{"compound": "MoW₂", "space_group": "Cmcm, no. 63", "system": "(001) plane strained biaxially by +0.8%", "method": "CHGNet 0.3.0 (machine-learned potential)", "energy relative to the unstrained cell [meV/atom]": 1.518, "mean in-plane stress, positive in tension [GPa]": 1.906}
{"compound": "Ir3Si", "space_group": "I4/mcm", "system": "+1.5% biaxial strain in the (001) plane", "method": "PET-OMAD-S (machine-learned potential)", "energy relative to the unstrained cell [meV/atom]": 9.109, "mean in-plane stress, positive in tension [GPa]": 6.831}
{"compound": "Pb2YNbO6", "space_group": "C2/m", "system": "+2.4% biaxial strain in the (001) plane", "method": "PET-OMat-S (machine-learned potential)", "energy relative to the unstrained cell [meV/atom]": 9.461, "mean in-plane stress, positive in tension [GPa]": 4.201}
{"compound": "laitakarite (Bi₄Se₃)", "space_group": "R3̄m, no. 166", "system": "under uniaxial strain of -1.2% in the [0001] direction", "method": "PET-OMat-S+D3(BJ) (machine-learned potential)", "energy relative to the unstrained cell [meV/atom]": 0.322, "uniaxial stress, positive in tension [GPa]": -0.280}
{"compound": "rocksalt calcium oxide", "system": "under uniaxial strain of -2.4% in the [110] direction", "method": "PET-OMAD-S (machine-learned potential)", "energy relative to the unstrained cell [meV/atom]": 4.634, "uniaxial stress, positive in tension [GPa]": -4.666}
{"compound": "CH8N4O4Te", "space_group": "P-1", "system": "+2% biaxial strain in the (100) plane", "method": "SevenNet-0+D3(BJ) (machine-learned potential)", "energy relative to the unstrained cell [meV/atom]": 0.363, "mean in-plane stress, positive in tension [GPa]": 0.274}
{"compound": "rutile molybdenum dioxide", "space_group": "P4₂/mnm, no. 136", "system": "(110) plane strained biaxially by -0.75%", "method": "PET-OMat-S (machine-learned potential)", "energy relative to the unstrained cell [meV/atom]": 2.228, "mean in-plane stress, positive in tension [GPa]": -3.981}
{"compound": "CoIr₂Fe", "space_group": "Pmmn, no. 59", "system": "(001) plane strained biaxially by -1%", "method": "r²SCAN", "remark": "doubtful", "energy relative to the unstrained cell [meV/atom]": 3.846, "mean in-plane stress, positive in tension [GPa]": -4.864}
{"compound": "Li4Sr4Bi3Sb", "space_group": "I4mm", "system": "-0.75% uniaxial strain along [100]", "method": "PET-OMAD-S (machine-learned potential)", "energy relative to the unstrained cell [meV/atom]": 0.286, "uniaxial stress, positive in tension [GPa]": -0.449}
{"compound": "Pd₉Mn₂Zr", "space_group": "P4/mmm, no. 123", "system": "under uniaxial strain of -1.2% in the [100] direction", "method": "PET-OMat-S (machine-learned potential)", "energy relative to the unstrained cell [meV/atom]": 0.645, "uniaxial stress, positive in tension [GPa]": -1.103}
{"compound": "hexagonal chromium disilicide", "system": "under uniaxial strain of -1% in the [112̄0] direction", "method": "GGA-PBEsol", "energy relative to the unstrained cell [meV/atom]": 1.524, "uniaxial stress, positive in tension [GPa]": -4.161}
{"compound": "Sc₆Lu₂SbAs₇", "space_group": "Imm2, no. 44", "system": "under uniaxial strain of -2% in the [010] direction", "method": "r²SCAN", "energy relative to the unstrained cell [meV/atom]": 5.400, "uniaxial stress, positive in tension [GPa]": -4.120}
{"compound": "CrF6", "space_group": "R-3", "system": "+1.5% biaxial strain in the (11-20) plane", "method": "rev-vdW-DF2", "energy relative to the unstrained cell [meV/atom]": -0.480, "mean in-plane stress, positive in tension [GPa]": 0.379}
{"compound": "Fe2PtAl3", "space_group": "P4/mmm", "system": "+2% uniaxial strain along [100], other dimensions held", "method": "r²SCAN", "remark": "doubtful", "energy relative to the unstrained cell [meV/atom]": 23.52}
{"compound": "RaSb₂O₆", "space_group": "P3̄1m, no. 162", "system": "(0001) plane strained biaxially by +3%", "method": "GGA-PBEsol", "energy relative to the unstrained cell [meV/atom]": 21.19, "mean in-plane stress, positive in tension [GPa]": 6.940}
{"compound": "LuYN₂", "space_group": "P3̄m1, no. 164", "system": "(0001) plane strained biaxially by +2.4%", "method": "GGA-PBEsol", "energy relative to the unstrained cell [meV/atom]": 18.55, "mean in-plane stress, positive in tension [GPa]": 8.890}
{"compound": "Hg₂CdMgSe₄", "space_group": "P3m1, no. 156", "system": "(0001) plane strained biaxially by -2%", "method": "SOGGA", "energy relative to the unstrained cell [meV/atom]": 5.722, "mean in-plane stress, positive in tension [GPa]": -1.610}
{"compound": "Li4SiGeS6", "space_group": "Cm", "system": "+3% biaxial strain in the (001) plane, other dimensions held", "method": "GGA-PBEsol", "energy relative to the unstrained cell [meV/atom]": 8.455, "mean in-plane stress, positive in tension [GPa]": 2.325}
{"compound": "Ca2ZnNSb", "space_group": "P21/m", "system": "+1% biaxial strain in the (100) plane", "method": "GGA-PBEsol", "energy relative to the unstrained cell [meV/atom]": 1.319, "mean in-plane stress, positive in tension [GPa]": 1.041}
{"compound": "silica", "space_group": "Cc, no. 9", "system": "(001) plane strained biaxially by +0.75%", "method": "non-SCC DFTB (tight binding)", "energy relative to the unstrained cell [meV/atom]": 0.338, "mean in-plane stress, positive in tension [GPa]": 0.502}
{"compound": "NbW2Ge2Si4", "space_group": "Fmm2", "system": "-0.75% uniaxial strain along [010]", "method": "PET-OMat-S (machine-learned potential)", "energy relative to the unstrained cell [meV/atom]": 0.926, "uniaxial stress, positive in tension [GPa]": -2.802}
{"compound": "Ga₆PdBa", "space_group": "P4/mmm, no. 123", "system": "(001) plane strained biaxially by +1%", "method": "GGA-PBEsol", "energy relative to the unstrained cell [meV/atom]": 1.231, "mean in-plane stress, positive in tension [GPa]": 1.103}
{"compound": "Zn2Ga3AlO8", "space_group": "R-3m", "system": "+1.8% shear strain between [1-100] and [0001]", "method": "r²SCAN", "energy relative to the unstrained cell [meV/atom]": 0.952, "shear stress [GPa]": 1.511}
{"compound": "Sn₄SSe₃", "space_group": "C2/m, no. 12", "system": "under uniaxial strain of -2.4% in the [001] direction", "method": "r²SCAN", "energy relative to the unstrained cell [meV/atom]": 2.982, "uniaxial stress, positive in tension [GPa]": -1.375}